Simulation summary

crystal  symmetry  system  theory  remark  result
the reaction Ir(C2H4)2(acac)* → Ir(C2H4)(acac)* + C2H4* on Ir(211) precovered with 7.7 NH per nm²  -  1.82 nm² cell, acac: acetylacetonate  harmonic transition-state theory on r2SCAN+rVV10//rev-vdW-DF2  the same calculation in rev-vdW-DF2 missed its lab check on clean surfaces' barriers; the barrier may be far too high, as the path may not begin at the reactant's lowest pose; may be too fast, as any rise to the separated fragments isn't counted  log10 of the forward rate constant in s⁻¹ at 200 °C 5.7; log10 of the forward rate constant in s⁻¹ at 300 °C 7.2; log10 of the forward rate constant in s⁻¹ at 400 °C 8.2
reaction Mo(N(CH3)2)(NH2)* → Mo(N(CH3)2)(NH)* + H* on β-Mo2N(001)  -  -  non-spin-polarized r2SCAN+rVV10//rev-vdW-DF2  the same calculation in rev-vdW-DF2 missed its lab check; these minima needn't be the lowest  ΔE‡_fwd relative to the local minimum adjoining the TS on the reactant side 1.178 eV; reverse E_a from the product-side minimum next to the TS 1.262 eV
non-crystalline In-Zn oxide of metal composition In:Zn = 2:1  -  In atom (with a share of the trapped electrons; neighbours O at 2.13, 2.17, 2.19 and 2.33 Å; nearest metal In at 2.98 Å; 3.35 Å from the defect) at interstitial H (charge -1; as a hydroxyl; nearest metals In at 2.4 Å, In at 2.5 Å, Zn at 2.6 Å, In at 2.7 Å and In at 2.8 Å)  r2SCAN  a learned potential made the glass; it may ionize in a larger cell; metals trap two of the electrons, and in HSE06 such forms are almost never as stable as charge +1; includes a lasting rearrangement of the glass  s-electron gain inside the atomic sphere vs. the same atom with no defect 0.10
Sc-substituted wurtzite Zn0.67Mg0.33O (cation-site fraction 12.5%) with compensating cation vacancies (cation-site fraction 6.25%)  -  0 GPa, Zn23Mg16Sc6O48 quasirandom supercell, single configuration, one polar domain  LDA  the same calculation in r2SCAN+rVV10 missed its lab check; uncertain, as one strain is very soft; functionals disagree widely  piezoelectric coefficient d33 345.0 pm/V
protonolysis reaction IrH(CO)4(g) + HI(g) → IrI(CO)4(g) + H2(g)  -  -  CCSD(T)//ωB97X-D3(BJ)  the same calculation in ωB97M-V missed its lab check on transition metals' reaction enthalpies  H(products) − H(reactants) at 298 K -32.2 kJ/mol
the reaction Ru(chd)(CO)3* → Ru(CO)3* + chd* on Al-terminated RuAl(100) precovered with 4.3 C2H5 per nm²  -  1.61 nm² cell, chd: 1,3-cyclohexadiene  r2SCAN+rVV10//rev-vdW-DF2  the same calculation in rev-vdW-DF2 missed its lab check on clean surfaces' barriers; any barrier to entering the layer is left out  E_TS relative to the gas-phase reactant 0.09 eV
amorphous In-Ga oxide (In:Ga = 1:5)  -  In atom (bonded to 6 O; 3.68 Å from the defect) at an O vacancy holding one H (charge +1; as H on metal; the missing O was bonded to 3 Ga; nearest metals Ga at 1.7 Å, Ga at 2.1 Å, Ga at 2.2 Å, Ga at 3.4 Å and Ga at 3.6 Å)  HSE06 on r2SCAN geometries  such values missed their lab check, which had only other elements; a learned potential made the glass; the structure isn't a minimum in HSE06  ¹¹⁵In quadrupolar coupling constant C_Q 94 MHz
hydroxylated rutile SnO2(110), with 4.7 terminal OH and 4.7 bridging OH per nm²  -  surface O atom (bonded to H and Sn, and to Ga of the adsorbate; donating an H bond to O; 0.1 Å above the adsorbate-free surface's top heavy atom) beside the adsorbed product of the step O-GaMe2* + H2O → O-GaMe(OH)* + CH4 (earlier: GaMe3 binds at O-H and loses Me as CH4), coverage 0.78 per nm²  PBEsol ΔSCF on r2SCAN+rVV10 geometries  its lab check passed, but had no case like this; the product may have lower forms  O 1s core ionization energy (relative to the vacuum level of the surface with no adsorbate, calibrated using one experimental peak) 537.37 eV; ΔE_B(O 1s) relative to the substrate line 1.43 eV
hafnon (hafnium orthosilicate)  -  complex of an Y atom occupying a Hf lattice site and an O monovacancy, charge 0, spin 1/2, about Cs symmetry, nucleus: O with 1 Si at 1.62 Å, 1 Hf at 2.11 Å and 1 Y at 2.33 Å, 3.5 Å from the atom with the most spin, mean of 2 alike  HSE06  this charge is never the stable one  ¹⁷O HFC principal value A_ii (lowest in magnitude) -2.30 MHz; principal component of A(¹⁷O) with the second-largest magnitude -2.40 MHz; ¹⁷O principal hyperfine coupling constant (largest in magnitude) -7.90 MHz; core-polarisation term of the isotropic ¹⁷O HFCC 1.30 MHz
C on O's site with added H near the interface of amorphous SiO2 on amorphous InGaZnO4  -  1.2 Å into the amorphous SiO2 from interface 1  TASK  one site in one model; one charge is only metastable; the passivant doesn't stay bonded at the defect; includes a wider rearrangement of the stack; an unsure charge correction; the same calculation in HSE06 missed its lab check  thermodynamic charge-state transition energy (+7/+5) measured from the valence band top of amorphous InGaZnO4 -0.24 eV
hydroxylated m-ZrO2(-111) slab with 4.5 bridge-bonded OH per nm² of surface  -  C atom (in C12H29N3Ta; bonded to N and 3 C) of the adsorbed product of the step O-H* + Ta(NtBu)(NEt2)3 → O-Ta(NtBu)(NEt2)2* + HNEt2, θ = 0.75 nm⁻²  r2SCAN ΔSCF on r2SCAN+rVV10 geometries  not checked against measurements; the product may have lower forms  core-level C 1s binding-energy shift (relative to C bonded to N and 3 C in gaseous Ta(NtBu)(NEt2)3) -0.52 eV; initial-state part of the C 1s shift (relative to C bonded to N and 3 C in gaseous Ta(NtBu)(NEt2)3) 0.50 eV; final-state (screening) part of the C 1s shift (relative to C bonded to N and 3 C in gaseous Ta(NtBu)(NEt2)3) -1.02 eV
amorphous InGaZnO_x (In/Ga/Zn molar ratio 1/3/6)  -  Zn atom (bonded to 4 O; 3.48 Å from the defect) at interstitial H (charge -1; as a hydroxyl; nearest metals Zn at 2.4 Å, Ga at 2.4 Å, Ga at 2.6 Å, Ga at 2.8 Å and Zn at 3.1 Å)  r2SCAN  not checked against measurements; a learned potential made the glass; metals trap two of the electrons, and in HSE06 such forms are almost never as stable as charge +1; without the cell's charged background, about 0.2 eV higher per unit of positive charge; with the core hole its sign may differ  initial-state chemical shift of the Zn 1s binding energy from its mean in the defect-free film 0.07 eV; Zn 1s BE shift (initial state only, same atom, defective minus pristine) -0.28 eV
amorphous InGaZnO4 cooled from the melt at 3 K/ps  -  O atom (bonded to 1 In, 1 Ga and 1 Zn; 3.81 Å from the defect) at an O vacancy holding one H (charge -1; as H on metal; the missing O was bonded to 2 In and 1 Zn; nearest metals In at 1.8 Å, In at 1.9 Å, Zn at 2.2 Å, Ga at 3.3 Å and Zn at 3.5 Å)  r2SCAN  not checked against measurements; a learned potential made the glass; it may ionize in a larger cell; metals trap two of the electrons, and in HSE06 such forms are almost never as stable as charge +1; without the cell's charged background, about 0.2 eV higher per unit of positive charge; with the core hole its sign may differ  initial-state chemical shift of the O 1s binding energy from its mean in the defect-free film -0.32 eV; O 1s BE shift (initial state only, same atom, defective minus pristine) -0.07 eV
cristobalite-like germanium diselenide  I-42d  W interstitial  r2SCAN+rVV10 with HSE06 band edges  a lower state may be missing; spin-orbit coupling matters here, and is left out; less sure for a partly filled d or f shell; a charge may not be stable  trap level E_t − E_v (0/-) 1.69 eV; trap depth E_c − E_t (0/-) 0.69 eV; trap level E_t − E_v (-/2-) 1.70 eV; trap depth E_c − E_t (-/2-) 0.68 eV; trap level E_t − E_v (3-/4-) 2.22 eV; trap depth E_c − E_t (3-/4-) 0.16 eV
ordered Hf0.5Zr0.5O2  Pc  Pt atom occupying a Hf lattice site, polar orthorhombic phase, Hf and Zr in alternate (001) planes, charge -3, spin 1/2, about C1 symmetry, nucleus: O with 1 Pt at 2.00 Å, 2 Zr at 2.04 to 2.44 Å and 1 Hf at 2.20 Å, 2.0 Å from the atom with the most spin, mean of 2 alike  r2SCAN on HSE06 geometries  this charge is never the stable one  ¹⁷O nuclear quadrupole coupling e²Qq/h -4.46 MHz; Voronoi spin population of the atom 0.018 electrons
first transition state in the aqueous cleavage of the Si-H bond of SiH(OH)2-H by water  -  3 further explicit waters, in pure water, associative path; at this point: Si-O forms and H transfer  B3LYP-D4/C-PCM  -  d(Si–H) for the bond to the leaving group 1.515 Å; imaginary frequency magnitude 623 cm^-1; internuclear distance of the nascent Si–O bond 1.818 Å; angle of the bond being formed to the leaving-group bond 88 deg
gaseous In(CH2SiMe3)Cl2  -  name: dichloro(trimethylsilylmethyl)indium  binary-encounter-Bethe (BEB) theory on G0W0 levels//ωB97X-D3(BJ)  not checked against measurements  σ_ion (total, electron impact, 100 eV) 25.5 Å²; σ_ion (total, electron impact, 200 eV) 20.0 Å²; σ_ion (total, electron impact, 500 eV) 11.7 Å²; σ_ion (total, electron impact, 1000 eV) 7.09 Å²
bare (110)-oriented NiAl surface  -  ordered monolayer of the phosphonic acid C6H7O3P (R-PO(OH)2 → RPO3* + H2, R = phenyl), molecules packed at 3.46 per nm², 2 to a cell  rev-vdW-DF2  this kind of calculation missed its lab check; the molecules pull a cation off the surface, and may etch it  adlayer thickness from the outermost atom of the uncoated surface to that of the adsorbates, disregarding hydrogen 6.6 Å
Cd substituting for Ti at the (11-21)[1-100] symmetric tilt grain boundary in hcp Ti  -  uniaxial tensile strain along the GB normal at 0 K with fixed transverse dimensions, one cadmium atom per 0.25 nm² of GB, bicrystal of 36 sites, 5.1 Å wide at its narrowest, 13 Å between GBs, strain measured from the undoped bicrystal's length  r2SCAN  a lower structure of the boundary may exist; the cell's two boundaries interact; the boundary hardly binds this guest, so it's unlikely to reach this coverage; a lower magnetic state may have been missed  interatomic distance of the Ti-Ti pair the load elongates most, at the ideal strength point 4.18 Å; largest empty-sphere radius at the maximum stress, measured to nuclear centres 2.2 Å; maximum interatomic lateral slip at the point of maximum stress 0.8 Å
Cu(111) (clean surface)  -  C atom (in C2H6Al; bonded to 3 H and Al; one of 2 alike) of the adsorbed product of the step AlMe3 → AlMe2* + Me*, θ = 1.14 nm⁻²  PBEsol ΔSCF on r2SCAN+rVV10 geometries  its lab check passed, but had no case like this; the product may have lower forms  C 1s binding energy (referenced to the Fermi level, calibrated to one measured line) 283.12 eV
MoO2Br2* → MoOBr2* + O* on Si-terminated Mo3Si(110) with 8.9 Si/nm² preadsorbed  -  lateral cell area: 1.35 nm²  RPBE//rev-vdW-DF2  -  E_a from the adsorbed reactant 0.20 eV; E_TS relative to the gas-phase reactant -0.71 eV; change in transition-state energy from the clean surface, with both energies relative to the gas -0.09 eV
gas-phase dissociative ionization e⁻ + V(tBu)Cl3 → V(tBu)Cl2 + Cl⁺ + 2 e⁻  -  -  B2GP-PLYP-D3(BJ)//ωB97X-D3(BJ)  not checked against measurements; spin-contaminated  thermochemical onset at 0 K 16.19 eV
silicon (Si)  -  Mg interstitial, charge +1, spin 1/2, about Td symmetry, nucleus: Si with 4 Si at 2.34 to 2.35 Å, 4.84 Å from the atom with the most spin, mean of 4 alike  r2SCAN on HSE06 geometries  probably depends on the cell's size; sensitive to the k-mesh  Voronoi spin population of the atom 0.025 electrons
wurtzite AlN  P63mc  Li on Al's site next to S on N's site, charge 0, spin 1/2, about Cs symmetry, nucleus: Al with 4 N at 1.89 to 1.90 Å, 2.82 Å from the atom with the most spin  DD-PBE0 on HSE06 geometries  -  ²⁷Al nuclear quadrupole coupling constant (NQCC) 1.56 MHz; Voronoi spin population of the atom -0.003 electrons